Simulation summary

According to optB88-vdW, PbCaRu2O6 (I-42m) has a magnetic moment of 0.31 μB per atom.
According to GLLB-SC, H₂SeO₃ (P1, no. 1) (remark: doubtful) has a hole effective mass (harmonic mean over directions) of 3.231 m₀.
At the SevenNet-l3i5 (machine-learned potential) level, LaZn2B (P6222) shows a c44 of 6.89 GPa and a Poisson's ratio (Voigt–Reuss–Hill average) of 0.448.
Experimentally, BiBr3 (P21/c) has a density of 5.6 g/cm³ (printed as specific gravity). At the PBE+D3(BJ) level, BiBr₃ (P-3, no. 147) shows a mass per unit volume of 4.948 g/cm³, a mean distance to the closest neighbouring atom of 2.881 Å, a lattice constant a of 7.126 Å, a lattice parameter c of 20.55 Å and an average of the 2 shortest interatomic distances from the Br site of 2.886 Å.
At the RPBE level, Mo₂ZrN₃ (P-3m1, no. 164) shows a N(E) within ~0.4 eV of EF of 0.558 states/eV per atom.
According to GFN1-xTB (tight binding), SnSi₇ (Pm, no. 6) (+1.5% biaxial strain parallel to (100), zero out-of-plane strain) has a wavenumber of the lowest-lying optical phonon at the Brillouin zone centre (negative if imaginary) of 51.06 1/cm.
At the PBE level, FeSi (Fm-3m, no. 225) (remark: not the ground state; doubtful: it includes the strain energy of another functional's geometry) shows a total-energy difference E − E_P213 of 771.9 meV atom⁻¹.
According to PBEsol, IrCo₂Cu₂Al₁₀ (P4mm, no. 99) (+3% (001) biaxial strain) has a volume of 16.3 Å^3/atom.
At the PET-OMAD-S (machine-learned potential) level, Ag₅InSn₂ (Pmm2, no. 25) shows a wavenumber of the lowest-lying optical phonon at the Brillouin zone centre (negative if imaginary) of 40.47 1/cm.
According to GLLB-SC, SnGe₃S₂Se₂ (Pm, no. 6) has a hole effective mass (harmonic mean over directions) of 0.635 m₀.
According to PBEsol, Ge₂SiN₄ (Cc, no. 9) (+1.5% (001) biaxial strain) has a longest center-to-vertex distance in the N coordination polyhedron of 1.885 Å and a (001) out-of-plane strain of -0.928 %.
According to LDA, InAlPAs (R3m, no. 160) (+1% (10-10) biaxial strain) has a computed band gap of 0.63 eV.
According to WC, YLuO₃ (P3m1, no. 156) has a computed band gap of 4.17 eV.
At the WC level, Ni₃AgAl₄ (Cmmm, no. 65) (remark: doubtful: it includes the strain energy of another functional's geometry) shows a formation enthalpy of -0.49 eV per atom.
According to PBEsol, FeB-type HfSi (Pnma) (-1.2% biaxial strain in the (100) plane) has a longest center-to-vertex distance in the Si coordination polyhedron of 2.877 Å and a (100) out-of-plane strain of 1.044 %.
At the PBEsol level, Li₂GeO₃ (Cmc2₁, no. 36) (remark: doubtful) shows a hole effective mass (harmonic mean over directions) of 2.780 m₀.
According to rigid-ion Morse (force field), Ba₂ZrTiO₆ (Pmm2, no. 25) (uniaxially strained by +1.5% along [001], zero transverse strain) (remark: doubtful) has a strain energy of 2.824 meV atom⁻¹ and a uniaxial stress σ (positive in tension) of 4.231 GPa.
At the PBE+U level, MnBi₂VO₆ (C2/c, no. 15) shows a highest spin moment of any atom of 3.940 μ_B.
At the rev-vdW-DF2 level, GeBiSb₃Te₇ (P3m1, no. 156) (-2.4% (0001) biaxial strain) shows a lattice constant a of 4.222 Å, a lattice parameter c of 24.36 Å, a mass per unit volume of 6.803 g/cm³, a mean distance to the closest neighbouring atom of 3.018 Å, a distance from germanium to the closest atom in its first coordination shell of 2.975 Å and a longest center-to-vertex distance in the Ge coordination polyhedron of 2.979 Å.
According to r²SCAN, CdInGaSe₄ (I-4, no. 82) has a lattice constant a of 5.803 Å, a lattice parameter c of 11.41 Å, a mass per unit volume of 5.296 g/cm³, a mean distance to the closest neighbouring atom of 2.486 Å, a distance from selenium to the closest atom in its first coordination shell of 2.424 Å and a longest center-to-vertex distance in the Se coordination polyhedron of 2.668 Å.
At the PBE+D3(BJ) level, Sn₄S₅Se₃ (P3m1, no. 156) shows a volume of 23.6 Å^3/atom.
At the PW91 level, PdPt2 (P-3m1) shows a computed band gap of 0.00 eV.
According to PBEsol, a sheet of Sn2Ge2Se5S3 (+1.2% biaxial strain in its plane) has an electron effective mass m* of 0.37 m₀.
According to PBEsol, ZrHfN2 (P4/mmm) (on the lattice of ZrTiN2) has a wavenumber of the lowest-lying optical phonon at the Brillouin zone centre (negative if imaginary) of 191.4 1/cm.